DFT results

Calculations on one N2 molecule in organosilicate glass (SiCOH) with one methyl group to three Si (modelled as Si30C10O55H30) (at one cell's bottleneck, centred 1.34 Å from the nearest atom of the undisturbed glass, closest contact N to H 2.47 Å) with transition-state theory on r²SCAN+rVV10 (remark: not checked against measurements; the glass is a bond-switching model; uncertain by an order of magnitude or more; a real film may be far more permeable) yield a log₁₀[P/(mol m⁻¹ s⁻¹ Pa⁻¹)] (that cell, dilute gas, 25 °C) of -23.7, a log₁₀[P/(mol m⁻¹ s⁻¹ Pa⁻¹)] (that cell, dilute gas, 200 °C) of -20.3 and a log₁₀[P/(mol m⁻¹ s⁻¹ Pa⁻¹)] (that cell, dilute gas, 400 °C) of -18.5.
Calculations on one Cl2 molecule in amorphous Si-O-C network in which 9% of the atoms are C and none are H (model stoichiometry Si₄₂C₁₀O₆₄) with transition-state theory on PBE0-D3(BJ) on r²SCAN+rVV10 geometries (remark: not checked against measurements; the glass is a bond-switching model; may hold only below about 10^2 Pa; for the intact gas, which may also react with the glass; may be too low, as a cell with no path isn't counted; uncertain by an order of magnitude or more; a real film may be far more permeable; in some cells the top is approximate, as no saddle converged) yield a log10 P (P in mol m⁻¹ s⁻¹ Pa⁻¹, dilute gas, 25 °C, median of 4 cells) of -29.5.
With transition-state theory on rev-vdW-DF2 on r²SCAN+rVV10 geometries, we obtain for one Ar atom in methylated silica glass (SiCOH) with three Si atoms for every two methyl groups (simulation cell Si₂₇C₁₈O₄₅H₅₄) (remark: not checked against measurements; the glass is a bond-switching model; uncertain by an order of magnitude or more; a real film may be far more permeable; in some cells what the saddle joins is unconfirmed, or the top is approximate, as no saddle converged) a log10 P (P in mol m⁻¹ s⁻¹ Pa⁻¹, dilute gas, 25 °C, median of 5 cells) of -18.3, a log10 P (P in mol m⁻¹ s⁻¹ Pa⁻¹, dilute gas, 200 °C, median of 5 cells) of -16.5 and a log10 P (P in mol m⁻¹ s⁻¹ Pa⁻¹, dilute gas, 400 °C, median of 5 cells) of -15.6.
With transition-state theory on r²SCAN+rVV10, we obtain for one Kr atom in a-SiCN:H (39 at.% H, Si₃₆N₂₂C₂₈H₅₄) (remark: not checked against measurements; the glass is a bond-switching model; uncertain by an order of magnitude or more; a real film may be far more permeable) a log10 P (P in mol m⁻¹ s⁻¹ Pa⁻¹, dilute gas, 25 °C, median of 5 cells) of -30.1, a log10 P (P in mol m⁻¹ s⁻¹ Pa⁻¹, dilute gas, 200 °C, median of 5 cells) of -24.3 and a log10 P (P in mol m⁻¹ s⁻¹ Pa⁻¹, dilute gas, 400 °C, median of 5 cells) of -21.3.
Calculations on one H2 molecule in AlN with an amorphous structure (at one cell's bottleneck, in a ring of 3 Al and 3 N atoms, centred 1.74 Å from the nearest atom of the undisturbed glass, closest contact H to N 1.70 Å) with transition-state theory on r²SCAN+rVV10 (remark: not checked against measurements; a learned potential made the glass; for the intact gas, which may also react with the glass; uncertain by an order of magnitude or more; a real film may be far more permeable) yield a log₁₀[P/(mol m⁻¹ s⁻¹ Pa⁻¹)] (that cell, dilute gas, 25 °C) of -91.9, a log₁₀[P/(mol m⁻¹ s⁻¹ Pa⁻¹)] (that cell, dilute gas, 200 °C) of -63.0 and a log₁₀[P/(mol m⁻¹ s⁻¹ Pa⁻¹)] (that cell, dilute gas, 400 °C) of -48.4.
Calculations on one H2O molecule in a-SiOCN containing 11 at.% H (Si₄₀O₄₀N₁₈C₁₀H₁₄ cell) (at one cell's bottleneck, in a ring of 9 Si, 2 C, 2 N and 5 O atoms, centred 2.24 Å from the nearest atom of the undisturbed glass, closest contact O to H 2.26 Å) with transition-state theory on r²SCAN+rVV10 (remark: not checked against measurements; the glass is a bond-switching model; may hold only below about 10^1 Pa; for the intact gas, which may also react with the glass; uncertain by an order of magnitude or more; a real film may be far more permeable) yield a log₁₀[P/(mol m⁻¹ s⁻¹ Pa⁻¹)] (that cell, dilute gas, 25 °C) of -16.8.
Calculations on one CO molecule in a-SiN:H with 20 at.% H (Si₄₄N₆₂H₂₆ model) (at one cell's bottleneck, in a ring of 9 Si and 9 N atoms, centred 1.26 Å from the nearest atom of the undisturbed glass, closest contact O to H 2.07 Å) with transition-state theory on r²SCAN+rVV10 (remark: not checked against measurements; the glass is a bond-switching model; for the intact gas, which may also react with the glass; uncertain by an order of magnitude or more; a real film may be far more permeable) yield a log₁₀[P/(mol m⁻¹ s⁻¹ Pa⁻¹)] (that cell, dilute gas, 25 °C) of -47.9, a log₁₀[P/(mol m⁻¹ s⁻¹ Pa⁻¹)] (that cell, dilute gas, 200 °C) of -36.1 and a log₁₀[P/(mol m⁻¹ s⁻¹ Pa⁻¹)] (that cell, dilute gas, 400 °C) of -30.1.
Calculations on one N2 molecule in organosilicate glass (SiCOH) with one methyl group to each Si (modelled as Si22C22O33H66) with transition-state theory on r²SCAN on r²SCAN+rVV10 geometries (remark: not checked against measurements; the glass is a bond-switching model; uncertain by an order of magnitude or more; a real film may be far more permeable; in some cells what the saddle joins is unconfirmed, or a lower path may be missing, or the top is approximate, as no saddle converged, or the gas only turns or shifts at the saddle, or one of the path's saddles is unconfirmed, so the barrier may be too low) yield a log10 P (P in mol m⁻¹ s⁻¹ Pa⁻¹, dilute gas, 25 °C, median of 5 cells) of -22.4, a log10 P (P in mol m⁻¹ s⁻¹ Pa⁻¹, dilute gas, 200 °C, median of 5 cells) of -19.5 and a log10 P (P in mol m⁻¹ s⁻¹ Pa⁻¹, dilute gas, 400 °C, median of 5 cells) of -17.9.
Calculations on one H2 molecule in SiO₂ with an amorphous structure with transition-state theory on PBE0-D3(BJ) on r²SCAN+rVV10 geometries (remark: not checked against measurements; a learned potential made the glass; uncertain by an order of magnitude or more; in some cells one of the path's saddles is unconfirmed, so the barrier may be too low) yield a log10 P (P in mol m⁻¹ s⁻¹ Pa⁻¹, dilute gas, 25 °C, median of 5 cells) of -18.7, a log10 P (P in mol m⁻¹ s⁻¹ Pa⁻¹, dilute gas, 200 °C, median of 5 cells) of -16.6, a log10 P (P in mol m⁻¹ s⁻¹ Pa⁻¹, dilute gas, 400 °C, median of 5 cells) of -15.5 and a log10 P (P in mol m⁻¹ s⁻¹ Pa⁻¹, dilute gas, 900 °C, median of 5 cells) of -14.2.
Calculations on one NH3 molecule in a-SiCN:H (21 at.% H, Si₄₆N₃₂C₂₆H₂₈) with transition-state theory on r²SCAN on r²SCAN+rVV10 geometries (remark: not checked against measurements; the glass is a bond-switching model; for the intact gas, which may also react with the glass; uncertain by an order of magnitude or more; a real film may be far more permeable; in some cells one of the path's saddles is unconfirmed, so the barrier may be too low, or a lower path may be missing, or counted from a lower form of the glass) yield a log10 P (P in mol m⁻¹ s⁻¹ Pa⁻¹, dilute gas, 200 °C, median of 5 cells) of -40.0 and a log10 P (P in mol m⁻¹ s⁻¹ Pa⁻¹, dilute gas, 400 °C, median of 5 cells) of -32.9.
Calculations on one H2O molecule in Si₃₂P₄O₇₄ supercell representing PSG with Si/P = 8 with transition-state theory on rev-vdW-DF2 on r²SCAN+rVV10 geometries (remark: not checked against measurements; the glass is a bond-switching model; may hold only below about 10^4 Pa; uncertain by an order of magnitude or more; a real film may be far more permeable; in some cells a lower path may be missing, or one of the path's saddles is unconfirmed, so the barrier may be too low) yield a log10 P (P in mol m⁻¹ s⁻¹ Pa⁻¹, dilute gas, 25 °C, median of 5 cells) of -21.9.
With transition-state theory on r²SCAN+rVV10, we obtain for one H2 molecule in Si₂N₂O with an amorphous structure (at one cell's bottleneck, in a ring of 6 Si, 2 N and 4 O atoms, centred 1.97 Å from the nearest atom of the undisturbed glass, closest contact H to O 2.13 Å) (remark: not checked against measurements; a learned potential made the glass; uncertain by an order of magnitude or more; a real film may be far more permeable) a log₁₀[P/(mol m⁻¹ s⁻¹ Pa⁻¹)] (that cell, dilute gas, 25 °C) of -33.7, a log₁₀[P/(mol m⁻¹ s⁻¹ Pa⁻¹)] (that cell, dilute gas, 200 °C) of -26.2, a log₁₀[P/(mol m⁻¹ s⁻¹ Pa⁻¹)] (that cell, dilute gas, 400 °C) of -22.5 and a log₁₀[P/(mol m⁻¹ s⁻¹ Pa⁻¹)] (that cell, dilute gas, 900 °C) of -18.6.
With transition-state theory on r²SCAN+rVV10, we obtain for one H2 molecule in hydrogenated amorphous silicon, with 10% H (modelled as H12Si108) (at one cell's bottleneck, in a ring of 8 Si atoms, centred 1.19 Å from the nearest atom of the undisturbed glass, closest contact H to H 1.62 Å) (remark: not checked against measurements; a learned potential made the glass; for the intact gas, which may also react with the glass; uncertain by an order of magnitude or more; a real film may be far more permeable) a log₁₀[P/(mol m⁻¹ s⁻¹ Pa⁻¹)] (that cell, dilute gas, 25 °C) of -39.8, a log₁₀[P/(mol m⁻¹ s⁻¹ Pa⁻¹)] (that cell, dilute gas, 200 °C) of -30.0 and a log₁₀[P/(mol m⁻¹ s⁻¹ Pa⁻¹)] (that cell, dilute gas, 400 °C) of -25.0.
With transition-state theory on r²SCAN+rVV10, we obtain for one Ar atom in fluorosilicate glass (SiOF) with 7% F (modelled as Si36F8O68) (at one cell's bottleneck, in a ring of 8 Si and 8 O atoms, centred 2.44 Å from the nearest atom of the undisturbed glass, closest contact Ar to O 2.76 Å) (remark: not checked against measurements; the glass is a bond-switching model; may hold only below about 10^5 Pa; uncertain by an order of magnitude or more; a real film may be far more permeable) a log₁₀[P/(mol m⁻¹ s⁻¹ Pa⁻¹)] (that cell, dilute gas, 25 °C) of -21.9.
Calculations on one Ar atom in a-SiOₓ (x = 1.75, Si₄₀O₇₀ model) with transition-state theory on rev-vdW-DF2 on r²SCAN+rVV10 geometries (remark: not checked against measurements; the glass is a bond-switching model; may hold only below about 10^5 Pa; uncertain by an order of magnitude or more; a real film may be far more permeable) yield a log10 P (P in mol m⁻¹ s⁻¹ Pa⁻¹, dilute gas, 25 °C, median of 5 cells) of -34.5.
With transition-state theory on r²SCAN+rVV10, we obtain for one He atom in HfO₂ with an amorphous structure (at one cell's bottleneck, in a ring of 3 Hf and 3 O atoms, centred 1.62 Å from the nearest atom of the undisturbed glass, closest contact He to O 1.94 Å) (remark: not checked against measurements; a learned potential made the glass; uncertain by an order of magnitude or more; a real film may be far more permeable) a log₁₀[P/(mol m⁻¹ s⁻¹ Pa⁻¹)] (that cell, dilute gas, 25 °C) of -51.3, a log₁₀[P/(mol m⁻¹ s⁻¹ Pa⁻¹)] (that cell, dilute gas, 200 °C) of -37.3 and a log₁₀[P/(mol m⁻¹ s⁻¹ Pa⁻¹)] (that cell, dilute gas, 400 °C) of -30.2.
With transition-state theory on rev-vdW-DF2 on r²SCAN+rVV10 geometries, we obtain for one CO molecule in Si₃₂C₁₆O₄₈H₃₂ supercell representing OSG (SiCOH) with one CH₂ bridge per three oxygen bridges (remark: not checked against measurements; the glass is a bond-switching model; uncertain by an order of magnitude or more; a real film may be far more permeable; in some cells the top is approximate, as no saddle converged) a log10 P (P in mol m⁻¹ s⁻¹ Pa⁻¹, dilute gas, 25 °C, median of 5 cells) of -26.6, a log10 P (P in mol m⁻¹ s⁻¹ Pa⁻¹, dilute gas, 200 °C, median of 5 cells) of -22.3 and a log10 P (P in mol m⁻¹ s⁻¹ Pa⁻¹, dilute gas, 400 °C, median of 5 cells) of -20.0.
Calculations on one NO molecule in a-C:H with 36 at.% H (modeled as C₉₆H₅₄) (at one cell's bottleneck, in a ring of 21 C atoms, centred 1.29 Å from the nearest atom of the undisturbed glass, closest contact O to H 2.07 Å) with transition-state theory on r²SCAN+rVV10 (remark: not checked against measurements; the glass is a bond-switching model; the search can miss sites where the gas takes an electron or reacts; uncertain by an order of magnitude or more; a real film may be far more permeable) yield a log₁₀[P/(mol m⁻¹ s⁻¹ Pa⁻¹)] (that cell, dilute gas, 200 °C) of -25.4 and a log₁₀[P/(mol m⁻¹ s⁻¹ Pa⁻¹)] (that cell, dilute gas, 400 °C) of -22.3.
Calculations on one Ne atom in amorphous HfSiO4 (at one cell's bottleneck, in a ring of 2 Hf, 3 Si and 5 O atoms, centred 2.26 Å from the nearest atom of the undisturbed glass, closest contact Ne to O 2.47 Å) with transition-state theory on r²SCAN+rVV10 (remark: not checked against measurements; a learned potential made the glass; the top is approximate, as no saddle converged; uncertain by an order of magnitude or more; a real film may be far more permeable) yield a log₁₀[P/(mol m⁻¹ s⁻¹ Pa⁻¹)] (that cell, dilute gas, 25 °C) of -20.6, a log₁₀[P/(mol m⁻¹ s⁻¹ Pa⁻¹)] (that cell, dilute gas, 200 °C) of -18.1, a log₁₀[P/(mol m⁻¹ s⁻¹ Pa⁻¹)] (that cell, dilute gas, 400 °C) of -16.8 and a log₁₀[P/(mol m⁻¹ s⁻¹ Pa⁻¹)] (that cell, dilute gas, 900 °C) of -15.5.
With transition-state theory on r²SCAN+rVV10, we obtain for one CO2 molecule in hydrogenated amorphous silicon carbide (SiC:H) with 42% H (modelled as Si40C44H60) (remark: not checked against measurements; the glass is a bond-switching model; for the intact gas, which may also react with the glass; uncertain by an order of magnitude or more; a real film may be far more permeable; in some cells the barrier is only a lower bound for its path) a log10 P (P in mol m⁻¹ s⁻¹ Pa⁻¹, dilute gas, 25 °C, median of 5 cells) of -46.0, a log10 P (P in mol m⁻¹ s⁻¹ Pa⁻¹, dilute gas, 200 °C, median of 5 cells) of -34.9 and a log10 P (P in mol m⁻¹ s⁻¹ Pa⁻¹, dilute gas, 400 °C, median of 5 cells) of -29.2.
With transition-state theory on PBE0-D3(BJ) on r²SCAN+rVV10 geometries, we obtain for one H2O molecule in borophosphosilicate glass with three B and two P to 14 Si (modelled as Si28B6P4O75) (remark: not checked against measurements; the glass is a bond-switching model; uncertain by an order of magnitude or more; a real film may be far more permeable; in some cells a lower path may be missing) a log10 P (P in mol m⁻¹ s⁻¹ Pa⁻¹, dilute gas, 200 °C, median of 5 cells) of -17.9, a log10 P (P in mol m⁻¹ s⁻¹ Pa⁻¹, dilute gas, 400 °C, median of 5 cells) of -17.1 and a log10 P (P in mol m⁻¹ s⁻¹ Pa⁻¹, dilute gas, 900 °C, median of 5 cells) of -16.4.
With transition-state theory on r²SCAN+rVV10, we obtain for one Ne atom in Si₃N₄ with an amorphous structure (at one cell's bottleneck, in a ring of 5 Si and 5 N atoms, centred 1.69 Å from the nearest atom of the undisturbed glass, closest contact Ne to N 2.07 Å) (remark: not checked against measurements; a learned potential made the glass; uncertain by an order of magnitude or more; a real film may be far more permeable) a log₁₀[P/(mol m⁻¹ s⁻¹ Pa⁻¹)] (that cell, dilute gas, 25 °C) of -83.6, a log₁₀[P/(mol m⁻¹ s⁻¹ Pa⁻¹)] (that cell, dilute gas, 200 °C) of -58.0, a log₁₀[P/(mol m⁻¹ s⁻¹ Pa⁻¹)] (that cell, dilute gas, 400 °C) of -45.0 and a log₁₀[P/(mol m⁻¹ s⁻¹ Pa⁻¹)] (that cell, dilute gas, 900 °C) of -31.9.
Calculations on one H2 molecule in InGaZnO₄ with an amorphous structure with transition-state theory on r²SCAN+rVV10 (remark: not checked against measurements; a learned potential made the glass; for the intact gas, which may also react with the glass; uncertain by an order of magnitude or more; a real film may be far more permeable; in some cells a lower path may be missing, or the gas reacts beyond the saddle) yield a log10 P (P in mol m⁻¹ s⁻¹ Pa⁻¹, dilute gas, 25 °C, median of 5 cells) of -45.0, a log10 P (P in mol m⁻¹ s⁻¹ Pa⁻¹, dilute gas, 200 °C, median of 5 cells) of -33.4 and a log10 P (P in mol m⁻¹ s⁻¹ Pa⁻¹, dilute gas, 400 °C, median of 5 cells) of -27.6.
With transition-state theory on r²SCAN+rVV10, we obtain for one Ar atom in borosilicate glass with four B to 15 Si (modelled as Si30B8O72) (remark: not checked against measurements; the glass is a bond-switching model; may hold only below about 10^5 Pa; uncertain by an order of magnitude or more; a real film may be far more permeable) a log10 P (P in mol m⁻¹ s⁻¹ Pa⁻¹, dilute gas, 25 °C, median of 5 cells) of -29.3.